Calculated properties

- Cr2Mn (space group Cmcm), -1.6% biaxial strain in the (010) plane: PBEsol+DMFT largest local d moment surviving at long times in the paramagnet 0.370 μ_B, maximum instantaneous local moment of a d shell 1.979 μ_B, ratio of the quasiparticle effective mass to the band mass 1.358
- hexagonal CoAl3 (space group P6_3/mmc): PBEsol+DMFT largest local d moment surviving at long times in the paramagnet 0.035 μ_B, maximum instantaneous local moment of a d shell 1.310 μ_B, ratio of the quasiparticle effective mass to the band mass 1.113
- trigonal MnNiPdO6 (space group P312): PBEsol+DMFT largest local d moment surviving at long times in the paramagnet 2.899 μ_B, maximum instantaneous local moment of a d shell 3.112 μ_B
- tetragonal TiAuIn2 (space group P4/mmm), -3.6% [001] uniaxial strain, lateral dimensions fixed: PBEsol+DMFT largest local d moment surviving at long times in the paramagnet 0.244 μ_B, maximum instantaneous local moment of a d shell 1.709 μ_B, ratio of the quasiparticle effective mass to the band mass 1.217